First-principles data

We ran HSE06@PBE on a sheet of WSe2 (two layers, turned 180°, Se over a hollow) and found that its calculated minimum direct energy gap is 2.259 eV. When a sheet of Bi2SeTe2 (two layers, parallel, Te over Se) is calculated with LDA, the calculated minimum direct energy gap is 0.721 eV. We ran GGA-PBE on a sheet of MoTe2 (two layers, turned 180°, Te over Te) and found that its calculated minimum direct energy gap is 1.131 eV. When a freestanding sheet of indium monotelluride (bilayer, parallel stacking, Te over Te) is calculated with PBE+D3(BJ), the calculated minimum direct energy gap is 1.305 eV. When a sheet of SnS2 (two layers, parallel, S over S) is calculated with LDA, the calculated minimum direct energy gap is 1.577 eV. When a freestanding sheet of molybdenum disulphide (2L, θ = 0°, S-over-hollow registry) is calculated with HSE, the calculated minimum direct energy gap is 2.319 eV. When a sheet of Bi2Se2Te (two layers, turned 180°, Se over Te) is calculated with HSE06@PBE, the calculated minimum direct energy gap is 1.349 eV. We ran LAK on a sheet of GaSe (two layers, parallel, Se over Se) and found that its calculated minimum direct energy gap is 2.517 eV. When a freestanding sheet of Ga₂SeS (parallel bilayer, S-on-Ga stacking) is calculated with HSE06@PBE, the calculated minimum direct energy gap is 2.558 eV. When a freestanding sheet of InSbSeTe₂ is calculated with r²SCAN, the calculated minimum direct energy gap is 0.911 eV. We ran HSE on a freestanding sheet of In₂TeSe (2L, θ = 180°, Se atop Te) and found that its calculated minimum direct energy gap is 1.572 eV. We ran rev-vdW-DF2 on a sheet of WTe2 and found that its calculated minimum direct energy gap is 1.123 eV. We ran LDA on a sheet of Bi2Te2S (two layers, turned 180°, Te over Te) and found that its calculated minimum direct energy gap is 0.940 eV. When a freestanding sheet of tungsten disulfide (two monolayers stacked with a 180° twist, sulfur above sulfur) is calculated with GLLB-SC, the calculated minimum direct energy gap is 2.538 eV. When a sheet of Bi2SSe2 (two layers, turned 180°, Se over Bi) is calculated with LDA (VWN), the calculated minimum direct energy gap is 0.539 eV. When a freestanding sheet of indium monosulfide (2L, θ = 180°, S atop In) is calculated with LDA, the calculated minimum direct energy gap is 1.293 eV. When a sheet of AsSbSe2Te (two layers, turned 180°, Se over Te) is calculated with LDA, the calculated minimum direct energy gap is 0.526 eV. When a sheet of CdCl2 (two layers, parallel, Cl over Cl) is calculated with LDA, the calculated minimum direct energy gap is 3.510 eV. We ran rev-vdW-DF2 on a freestanding sheet of bismuth telluride (bilayer, 180° twist, Te above subsurface Te) and found that its calculated minimum direct energy gap is 0.683 eV. We ran HSE on a freestanding sheet of InGaSe₂ and found that its calculated minimum direct energy gap is 2.530 eV. When a freestanding sheet of hafnium diselenide is calculated with PBE0@PBE, the calculated minimum direct energy gap is 3.113 eV. We ran r2SCAN+rVV10 on a freestanding sheet of ScSbTe₃ and found that its calculated minimum direct energy gap is 1.185 eV. We ran HSE06@PBE on a sheet of BiSbTe3 (two layers, parallel, Te over Te) and found that its calculated minimum direct energy gap is 1.135 eV. When a freestanding sheet of Ga₂TeSe is calculated with LDA, the calculated minimum direct energy gap is 1.171 eV.